Computed values

Q: What does ωB97M-V/SMD//B3LYP-D4 give for the third intermediate in the aqueous cleavage of the Ge-Ge bond of Ge(SiH3)2(OH)-GeH3 (a cluster model of SiGe) by water (3 further explicit waters, in pure water, associative path; at this point: with the bond broken and a new group on the center)?
A: The q_IAO(central Ge) is 0.80 e and the IAO charge on the leaving Ge is -0.29 e.

Task: estimate the ωB97M-V/SMD//B3LYP-D4 result for the transition state in the aqueous cleavage of the Ge-Si bond of Ge(SiH3)2F-SiH3 (a cluster model of SiGe) by F⁻ (3 further explicit waters, etchant at 1 mol/L, direct path with no adduct; at this point: Ge-F forms, Ge-O forms, Ge-Si breaks and H transfer).
Answer: q_IAO(central Ge) 0.93 e and IAO charge on the leaving Si -0.08 e

Q: What does ωB97M-V/SMD//B3LYP-D4 give for the third intermediate in the aqueous oxidation of the Ge-Ge bond of GeF3-GeH3 (a cluster model of germanium) by peracetic acid (3 further explicit waters, etchant at 1 mol/L, multistep oxidation; at this point: with the bond broken and nothing in its place)?
A: The q_IAO(central Ge) is 1.01 e and the IAO charge on the leaving Ge is 0.79 e.

Q: What does ωB97M-V/SMD//B3LYP-D4 give for the intermediate in the aqueous oxidation of the Ge-Ge bond of GeH(SiH3)2-GeH3 (a cluster model of SiGe) by HO2⁻ (3 further explicit waters, etchant at 1 mol/L, multistep oxidation; at this point: with the bond broken and nothing in its place)?
A: The q_IAO(central Ge) is -0.53 e and the IAO charge on the leaving Ge is 0.81 e.

Q: What does ωB97M-V/SMD//B3LYP-D4 give for the fourth transition state in the aqueous cleavage of the Ge-O bond of Ge(OH)F2-OGe(OH)3 (a cluster model of GeO2) by HCl (3 further explicit waters, etchant at 1 mol/L, its parts already together, associative path; at this point: Ge-O breaks)?
A: The q_IAO(central Ge) is 1.68 e and the IAO charge on the leaving O is -0.85 e.

Task: estimate the ωB97M-V/SMD//B3LYP-D4 result for the second intermediate in the aqueous oxidation of the Ge-Si bond of Ge(SiH3)(OH)2-SiH3 (a cluster model of SiGe) by H2O2 with H3O⁺ (3 further explicit waters, etchant at 1 mol/L, its parts already together, multistep oxidation; at this point: with the bond broken and nothing in its place).
Answer: q_IAO(central Ge) 0.45 e and IAO charge on the leaving Si 1.01 e

Task: estimate the ωB97M-V/SMD//B3LYP-D4 result for the second transition state in the aqueous cleavage of the Ge-Ge bond of Ge(GeH3)(SiH3)(OH)-GeH3 (a cluster model of SiGe) by HF2⁻ (3 further explicit waters, etchant at 1 mol/L, direct path with no adduct; at this point: Ge-F forms and 3 H transfers).
Answer: q_IAO(central Ge) 0.95 e, IAO charge on the leaving Ge -0.42 e and Ge-F Wiberg bond order (forming bond) 0.20

Q: What does ωB97M-V/SMD//B3LYP-D4 give for the intermediate in the aqueous cleavage of the Ge-Ge bond of GeH(SiH3)2-GeH3 (a cluster model of SiGe) by F⁻ (3 further explicit waters, etchant at 1 mol/L, direct path with no adduct; at this point: with the bond broken and a new group on the center)?
A: The q_IAO(central Ge) is 0.51 e and the IAO charge on the leaving Ge is -0.38 e.

Task: estimate the ωB97M-V/SMD//B3LYP-D4 result for IM2 (aqueous Ge–Si cleavage by HF2⁻, Ge(SiH3)(OH)2-SiH3 cluster model of SiGe) (3 further explicit waters, etchant at 1 mol/L, associative path; at this point: with the bond broken and a new group on the center).
Answer: q_IAO(central Ge) 1.35 e, IAO charge on the leaving Si -0.27 e and Ge–F Wiberg index for the newly created bond 0.61